Computed values

The (11-20) surface of LiNbO3-type LiOsO3 (R3c) (10.1 Å film) was studied in PBEsol, where its average nearest-neighbour interatomic distance equals 1.878 Å, its distance between the top and bottom atomic planes of the slab equals 10.12 Å and its shortest interatomic distance equals 1.754 Å.

Within PBE, ordered Mg$_{0.5}$Zn$_{0.5}$O (100) (Cmmm, No. 65) (d$_{slab}$ = 3.9 Å) is found to have an average nearest-neighbour interatomic distance of 1.934 Å, a distance between the top and bottom atomic planes of the slab of 2.757 Å and a shortest interatomic distance of 1.913 Å.

Ga$_{3}$As$_{2}$Sb (010) (Imm2, No. 44) (d$_{slab}$ = 12.6 Å) was studied in PBE, where its average nearest-neighbour interatomic distance equals 2.526 Å, its distance between the top and bottom atomic planes of the slab equals 10.97 Å and its shortest interatomic distance equals 2.497 Å.

Within PBEsol, C54-titanium disilicide (001) (d$_{slab}$ = 8.5 Å) is found to have an average nearest-neighbour interatomic distance of 2.504 Å, a distance between the top and bottom atomic planes of the slab of 6.396 Å and a shortest interatomic distance of 2.481 Å.

Within r2SCAN, AlNaGe (100) (P4/nmm, No. 129) (d$_{slab}$ = 8.3 Å) is found to have an average nearest-neighbour interatomic distance of 2.716 Å, a distance between the top and bottom atomic planes of the slab of 6.235 Å and a shortest interatomic distance of 2.462 Å.

Within PBE, BaHfSbBi (11$\bar{2}$0) (R3m, No. 160) (d$_{slab}$ = 4.4 Å) is found to have an average nearest-neighbour interatomic distance of 3.011 Å, a distance between the top and bottom atomic planes of the slab of 2.741 Å and a shortest interatomic distance of 2.824 Å.

Within PBEsol, a freestanding sheet of Sn$_{4}$S$_{4}$Te$_{3}$Se is found to have an average nearest-neighbour interatomic distance of 2.688 Å, a separation of the outermost nuclei along the surface normal of 3.333 Å, a lattice parameter a of 7.576 Å, an average bond length from Se to its 3 closest atoms of 2.691 Å and an average bond length from Te to its 3 closest atoms of 2.905 Å.

Cu$_{3}$SbSe$_{4}$ (100) (I$\bar{4}$2m, No. 121) (d$_{slab}$ = 11.3 Å) was studied in r2SCAN (remark: doubtful: the cell's symmetry or starting geometry may have kept it from a lower structure), where its average nearest-neighbour interatomic distance equals 2.377 Å, its distance between the top and bottom atomic planes of the slab equals 10.75 Å and its shortest interatomic distance equals 2.285 Å.

cubic dilithium sulfide (111) (d$_{slab}$ = 16.4 Å) was studied in PBEsol, where its average nearest-neighbour interatomic distance equals 2.449 Å.

Within PBEsol, the (10-10) surface of ZnTe (P6422) (13.5 Å film) is found to have an average nearest-neighbour interatomic distance of 2.619 Å, a distance between the top and bottom atomic planes of the slab of 11.47 Å and a shortest interatomic distance of 2.557 Å.

Within PBEsol, Y$_{3}$Si$_{2}$I (11$\bar{2}$0) (P$\bar{3}$m1, No. 164) (d$_{slab}$ = 6.2 Å) is found to have an average nearest-neighbour interatomic distance of 2.838 Å, a distance between the top and bottom atomic planes of the slab of 4.417 Å and a shortest interatomic distance of 2.694 Å.

Within PBEsol, Ir$_{3}$Mo (111) (Pm$\bar{3}$m, No. 221) (d$_{slab}$ = 4.4 Å) is found to have an average nearest-neighbour interatomic distance of 2.570 Å, a distance between the top and bottom atomic planes of the slab of 2.082 Å and a shortest interatomic distance of 2.570 Å.

A freestanding sheet of orthorhombic stannous selenide (Pnma, No. 62) (number of layers: 1) was studied in rev-vdW-DF2, where its average nearest-neighbour interatomic distance equals 2.725 Å, its separation of the outermost nuclei along the surface normal equals 2.812 Å, its lattice parameter a equals 4.267 Å and its lattice constant b equals 4.360 Å.

Within PBEsol, Tl$_{3}$Br$_{2}$I (11$\bar{2}$0) (P$\bar{6}$m2, No. 187) (d$_{slab}$ = 6.8 Å) is found to have an average nearest-neighbour interatomic distance of 3.121 Å, a distance between the top and bottom atomic planes of the slab of 4.550 Å and a shortest interatomic distance of 2.970 Å.

Within PBE, a freestanding sheet of PtHfSe$_{4}$ is found to have an average nearest-neighbour interatomic distance of 2.572 Å, a separation of the outermost nuclei along the surface normal of 3.301 Å, a lattice parameter a of 6.481 Å, a lattice constant b of 7.233 Å and an average bond length from Hf to its 6 closest atoms of 2.679 Å.

Th2S3-type dititanium trioxide (100) (d$_{slab}$ = 15.8 Å) was studied in PBE, where its average nearest-neighbour interatomic distance equals 2.011 Å, its distance between the top and bottom atomic planes of the slab equals 16.07 Å and its shortest interatomic distance equals 1.847 Å.